Computed values

r²SCAN predicts that MgZnO2 in space group Pmc2₁ doped to 2.6×10²¹ cm⁻³ with Mo on the Mg sublattice (12.5% of sites) (ordered alloy, periodic array of neutral dopants, at the undoped r2SCAN lattice, site symmetry 1, no spin-orbit coupling) (remark: not checked against measurements; the host is distorted throughout the cell; another form is close in energy, and other methods may prefer it) has a mean energy of the minority-spin Mo d level in the conduction band (above the valence band edge) of 4.68 eV, a bottom of the minority-spin Mo d level in the conduction band (above the valence band edge) of 3.69 eV, a top of the minority-spin Mo d level in the conduction band (above the valence band edge) of 6.19 eV, a filling of the minority-spin Mo d level in the conduction band of 0.0 % and a share on Mo of the minority-spin Mo d level in the conduction band of 61 %.